Calculated properties

| formula | symmetry | system | method | remark | result |
|---|---|---|---|---|---|
| the gas-phase dissociative ionization e⁻ + HfF(NMe2)2 → HfF(NMe2) + NMe2⁺ (rearranged) + 2 e⁻ | - | - | PBE0-D3(BJ)//ωB97X-D3(BJ) | not checked against measurements | 0 K thermochemical threshold energy 9.76 eV |
| gas-phase oxidative addition Rh(EtCp)(CO) + HF → RhH(EtCp)F(CO) | - | - | r2SCAN-D4//ωB97X-D3(BJ) | the same calculation in ωB97M-V missed its lab check on transition metals' reaction enthalpies | ΔH$_r$(T = 298 K) -103.3 kJ mol⁻¹ |
| h-boron nitride | P6$_3$/mmc | N$_{\mathrm{B}}$, at the measured lattice, charge -1, spin 1/2, about Cs symmetry, nucleus: B with 3 N at 1.44 to 1.46 Å, 4.45 Å from the atom with the most spin, mean of 2 alike | HSE | a lower, rearranged state exists | ¹¹B nuclear quadrupole coupling eQV_zz/h 3.65 MHz; EFG asymmetry parameter η 0.12; Voronoi spin population of the atom 0.002 electrons; net p-electron spin within the atom's projector augmented-wave sphere 0.001 electrons |
| reaction MoO2(acac)2* → MoO2(acac)* + acac* on Mo(110) precovered with 9.1 CO per nm² | - | 1.75 nm² cell, acac: acetylacetonate | harmonic transition-state theory on optB88-vdW//rev-vdW-DF2 | the same calculation in rev-vdW-DF2 missed its lab check on clean surfaces' barriers; DFT didn't follow the whole path; may be too fast, as any rise to the separated fragments isn't counted | log10 of the forward rate coefficient in s⁻¹ at 200 °C -1.5; log10 of the forward rate coefficient in s⁻¹ at 300 °C 1.1; log10 of the forward rate coefficient in s⁻¹ at 400 °C 3.0; common logarithm of the reaction probability per surface collision from the gas phase at 300 °C, layer blocking not included 0.0 |